At the HSE06 hybrid DFT level, missing O atom with F added, near the boundary of amorphous Al2O3 on amorphous SiO2 (within non-crystalline Al2O3, 5.2 Å from interface no. 1) (remark: one site in one model; a nearby site is lower; a lower state of another sort isn't counted; includes a wider rearrangement of the stack; a lower structure may be missing; not checked against measurements) shows a binding energy (positive if bound) relative to interstitial F 5.1 Å into the amorphous Al2O3 (Fermi level at the VBM of amorphous Al2O3) of 1.54 eV and a binding energy (positive if bound) relative to interstitial F 5.1 Å into the amorphous Al2O3 (Fermi level at mid-gap of amorphous Al2O3) of 1.54 eV.